Calculated properties

1. YLuLa2O6 (P-3m1): SG4 effective mass of electrons 0.48 m0
2. rhombohedral aluminum carbide, under +3.6% shear between [1-100] and [11-20]: r²SCAN (remark: doubtful) effective mass of electrons 0.34 m0
3. SrCF (C2/m), under biaxial strain of -3% in the (001) plane: WC effective mass of electrons 0.81 m0
4. sodium disulfide (NaS) (Cmce): PBEsol effective mass of electrons 0.57 m0
5. rhombohedral Se (R-3), at 1.5 GPa: rev-vdW-DF2 (remark: doubtful) effective mass of electrons 0.20 m0
6. Ga2Al3BAs6 (Cm): LAK effective mass of electrons 0.22 m0
7. Hf3Br2Cl4 (P3m1), -1.5% biaxial strain in the (0001) plane: rev-vdW-DF2 effective mass of electrons 0.51 m0
8. PtN2 (Pa-3), +1.6% biaxial strain in the (001) plane, other dimensions held: HSE06 effective mass of electrons 0.54 m0
9. C4H6N2S2Sn (Pmmn), at a pressure of 4 GPa: r2SCAN+D3(BJ) effective mass of electrons 0.83 m0
10. Al4PAsSb2 (Cm): HSE06 effective mass of electrons 0.34 m0
11. Cd2Ge2Sb3P (C2): HSE06 effective mass of electrons 0.03 m0
12. ordered In0.25Ga0.75P (P-4m2): r2SCAN+rVV10 (remark: doubtful) effective mass of electrons 0.20 m0
13. α-zinc phosphide (P4_2/nmc), at a pressure of 10 GPa: r²SCAN effective mass of electrons 0.29 m0
14. CsBaP (F-43m): PBEsol effective mass of electrons 0.26 m0
15. Pb2Hg2ZnTe5 (I-4m2), on the lattice of Cd2Hg2ZnTe5: PBEsol (remark: doubtful) effective mass of electrons 0.50 m0
16. BaPbSn2O6 (Pmm2), under biaxial strain of -3% in the (010) plane: TPSS effective mass of electrons 0.26 m0